[RPBE//rev-vdW-DF2] the reaction Ir(MeCp)(cod)* → Ir(cyclo[CCH2CH2CHCHCH2CH2CH])(MeCp)* + H* on Ir(111) precovered with 5.0 O per nm², 1.61 nm² cell, cod: 1,5-cyclooctadiene (remark: the clean surface's cell may differ in width; the clean surface's value is doubtful): change in apparent activation energy relative to the clean surface, both measured from the gas phase = -0.44 eV
[r²SCAN+rVV10] bare m-HfO₂(1̄11), reaction ZrCp(NMe2)3 → Zr(C5H5)(NMe2)2* + NMe2* (dissociative adsorption), surface supercell of 1.31 nm²: bond distance of the new Zr-O bond in the product state = 1.97 angstrom, bond distance of the new N-Hf bond in the product state = 2.09 angstrom
[DFT-PBEsol] Q³ α-cristobalite SiO₂(101) surface (4.9 SiOH nm⁻²), band of the Ga-O stretch of O bonded to Ga and Hf (mixed with the bend of OH bonded to Hf; the lower in wavenumber of 2 such; 2 modes per cell) at the reacting site after the step Hf-O-H* + GaMe3 → Hf-O-GaMe2* + CH4 (earlier: HfCl4 binds at O-H and loses Cl as HCl, then H2O replaces the grafted group's Cl with OH, releasing HCl (three times)), simulation cell of 1.6 nm² (remark: the product may have lower forms): ⟨d⟩ of the stretching bonds = 1.926 angstrom
[r²SCAN on r²SCAN+rVV10 geometries] bare Si₀.₅Ge₀.₅(100) slab with surface dimers buckled in a p(2 × 2) pattern, surface Si atom (bonded to 2 Si and Ge, and to Si of the adsorbate; 0.5 Å below the adsorbate-free surface's top heavy atom) beside reacted Si2H6 (split into SiH3 (on Si) and SiH3 (on Ge)), coverage 0.82 × 10¹⁴ cm⁻² (remark: one random arrangement of the alloy; other products may be lower): ground-state partial charge on Si from Bader analysis = -0.01 e, Bader atomic charge q(Si) in the core-hole final state, hole charge counted = -1.29 e
[transition-state theory on rev-vdW-DF2] F/1T-SnS₂ monolayer (single adatom) (remark: the same calculation in r2SCAN+rVV10 missed its lab check on barriers; the program warned about an electronic state; the prefactor is assumed, and may be tenfold off): rate constant k_hop(25 °C) per path, easiest direction = 820000 s⁻¹, rate constant k_hop(100 °C) per path, easiest direction = 2.5e+07 s⁻¹, rate constant k_hop(250 °C) per path, easiest direction = 1.3e+09 s⁻¹, rate constant k_hop(400 °C) per path, easiest direction = 1.3e+10 s⁻¹
[HSE06-D3(BJ)//r²SCAN+rVV10] hydroxylated α-Al₂O₃(0001) surface bearing 15.3 bridging OH per nm², reaction O-H* + SnMe(NMe2)3 → O-SnMe(NMe2)2* + HNMe2 (first ligand exchange), simulation cell of area 1.37 nm² (remark: other bonds change too): calculated thin-slab band gap with surface states for the product surface after any gaseous product has desorbed = 4.75 eV, highest occupied orbital energy E_HOMO of the reacted slab (vacuum level at zero, any gaseous product desorbed) = -5.50 eV, lowest unoccupied orbital energy of the slab on the vacuum scale after the step, once any gaseous product has left = -0.75 eV
[r²SCAN ΔSCF] amorphous oxide with a metal composition of In:Ga:Zn = 1:4:1, O atom (of a hydroxyl; neighbours Ga at 1.90 Å (which has 4 O), Ga at 2.05 Å (5 O); H at 0.984 Å; 0.98 Å from the defect) at interstitial H (charge +1; as a hydroxyl; nearest metals Ga at 2.4 Å, Ga at 2.4 Å, Ga at 2.8 Å, Zn at 3.0 Å and Ga at 3.1 Å) (remark: a learned potential made the glass; without the cell's charged background, about 0.2 eV higher per unit of positive charge): O 1s chemical shift in binding energy, referenced to the average of all O sites in the defect-free film = 1.78 eV
[r²SCAN+rVV10] a-Si₃N₄ surface model with 4.3 NH₂ sites and 4.3 NH sites per nm², etch step (*N)SiF3 + HF(g) + H2O(g) → *NH + H2O(g) + SiF4(g) (HF breaking the last Si-N back bond, with H2O as the proton's relay; once the site has reacted with 2 HF; the site also has a dative bond to *NH2), initial d(Si–F) = 1.61, 1.61 and 1.63 Å, d(Si–N) = 1.72 and 2.15 Å at the reacting Si, 1.72 Å bond cleaved, 1.16 nm² supercell (remark: one patch of a glass that a learned potential made; one site of one small amorphous model; the surface is metastable, as it has a lower form): vibrational zero-point correction to ΔE‡ with respect to the pre-reaction adsorption complex = -0.02 eV, zero-point vibrational energy (ZPVE) correction to the coadsorption energy of the two unreacted molecules = 0.14 eV
[HSE06 on r²SCAN geometries] amorphous InGaZnO4 of low density (5.53 g/cm³), H atom (neighbours In at 1.73 Å (which has 4 O); nearest O at 2.27 and 2.79 Å) at an O vacancy with one H 4.3 Å away (charge +1; as H on metal; the missing O was bonded to 3 Ga and 1 Zn; the metals nearest to the vacant site are Ga at 2.1 Å, Zn at 2.2 Å, Ga at 2.4 Å, Ga at 2.5 Å and Ga at 3.1 Å) (remark: such values missed their lab check, which had only other elements; a learned potential made the glass; the structure isn't a minimum in HSE06): ²H C_Q = 0.053 MHz, EFG asymmetry parameter η = 0.05
[HSE06-D3(BJ)//r²SCAN+rVV10] monoclinic ZrO₂(001) hydroxylated to 7.5 bridging OH/nm², reaction O-AlMe(OiPr)* + H2O → O-Al(OH)(OiPr)* + CH4 (co-reactant's ligand exchange; following O-H* + AlMe2(OiPr) → O-AlMe(OiPr)* + CH4; the grafted Al is bonded to two O and one OH of the surface), simulation cell of area 1.07 nm² (remark: r2SCAN+rVV10 missed its lab check on barriers): reaction barrier with respect to the adsorbed initial state = 0.93 eV, transition state energy ETS referenced to the non-interacting reactants = 0.00 eV, E(TS) − E(adsorbed products) = 1.09 eV
[LAK on r²SCAN geometries] amorphous Ga-Zn-O with Ga:Zn = 1:1, Ga atom (bonded to 5 O; 3.71 Å from the defect) at an O vacancy (charge +2; the missing O was bonded to 2 Ga and 1 Zn; nearest metals Zn at 2.1 Å, Ga at 2.1 Å, Ga at 2.5 Å, Ga at 3.1 Å and Ga at 3.7 Å) (remark: such values missed their lab check; a learned potential made the glass; includes a lasting rearrangement of the glass): nuclear quadrupole coupling constant C_Q of ⁷¹Ga = -7.5 MHz
[r²SCAN molecular dynamics] Si(100)-(2×1), with one H on each dimer atom, after adding 5.1 HCl per nm², one impact of a neutral 25 eV Ar atom, incident along the surface normal, aim point 0.1 Å from the topmost Si, trajectory 1.65 Å from Cl (1.1 Å above the top) and 0.10 Å from a top Si, T = 0 K, depth measured down from the topmost host atom (negative above) (remark: one trajectory, not a mean): potential energy change ΔV at 1.2 fs along the trajectory = -0.01 eV, potential energy change ΔV at 7.1 fs along the trajectory = 0.10 eV, potential energy change ΔV at 13 fs along the trajectory = 0.98 eV, potential energy change ΔV at 19 fs along the trajectory = 4.41 eV, potential energy change ΔV at 26.9 fs along the trajectory = 10.88 eV, potential energy change ΔV at 31.5 fs along the trajectory = 13.26 eV
[RPBE] IrSi (space group Pnma, No. 62), structure type MnP, lattice parameters b < a < c, [100] tensile test under uniaxial stress conditions (remark: past the peak, where the crystal may have given way): σ_true at 5.9% tensile strain = 13.5 GPa
[r²SCAN with semicore states] amorphous oxide with a metal composition of In:Ga:Zn = 4:1:1, In atom (bonded to 4 O at 2.05 to 2.11 Å), undefected host, quenched structure no. 7 (remark: such values missed their lab check, which had only other elements; a learned potential made the glass): ¹¹⁵In nuclear quadrupole coupling constant (C_Q) = -242 MHz
[rev-vdW-DF2//r²SCAN+rVV10] F-covered GaN(0001) having three F atoms for each four uppermost Ga, reaction Ga* + F* + H(Me2amd)(g) → Ga(Me2amd)* + HF(g) (Me2amd = N,N'-dimethylacetamidinate) at a top Ga atom (originally bonded to 3 N and 3 F), cell area 1.40 nm² (remark: not checked against measurements; the polar slab has an unscreened field): reaction energy of ligand uptake = -1.79 eV
[optB86b-vdW on r²SCAN geometries] RuSi (space group Pm3̄m, No. 221), Reᵢ (remark: not checked against measurements; it pushes an atom of Ru off its site): heat of solution of Re from bulk rhenium = 7.34 eV